K3B2Nb3O12 [P31m], +2.4% biaxial strain in the (0001) plane, other dimensions held | DFT-PBEsol | effective mass of electrons 0.60 m0
CaIn2Se4 [I-42m] | PBE+D3(BJ) | effective mass of electrons 0.18 m0
PdS2 (palladium disulfide), 2D sheet | DFT-PBEsol | effective mass of electrons 0.85 m0
ZnSiO3 [Pmn21] | optB88-vdW | effective mass of electrons 0.42 m0
TlPbI3 (thallium lead triiodide) [Pm-3m] | revPBE | effective mass of electrons 0.19 m0
HgAg6Cl8 [Fm-3m] | GFN1-xTB (tight binding) | effective mass of electrons 0.70 m0
Ca2ZnF6 [Immm] | PBE+D3(BJ) | effective mass of electrons 0.61 m0
ordered NaCl0.8Br0.2 [R-3m], +2.4% biaxial strain in the (0001) plane, other dimensions held | DFT-PBEsol | effective mass of electrons 0.38 m0
Bi4NO4Cl [C2/m] | DFT (LDA) | effective mass of electrons 0.28 m0
willemite-II trisilicon tetranitride, +1.12% shear strain between [001] and [110] | GFN1-xTB (tight binding) (remark: doubtful) | effective mass of electrons 0.77 m0 [measured: Si3N4 (amorphous): electron mass = 0.5 m_e (film, approximate value)]
TiGeSi2O8 [Immm], +1% biaxial strain in the (100) plane | DFT-PBEsol | effective mass of electrons 0.95 m0
wurtzite ZnSe [P63mc], +1.5% biaxial strain in the (0001) plane | WC | effective mass of electrons 0.08 m0 [measured: unstrained ZnSe (zincblende, F-43m): electron mass = 0.14 m_e (300 K)]